1. wurtzite CdS in P63mc: r2SCAN bulk modulus 60 GPa [measured: bulk modulus = 59 GPa (hexagonal, polycrystal, 293 K)]
2. monoclinic Ga4P2AsSb in Pm: PBE bulk modulus 61 GPa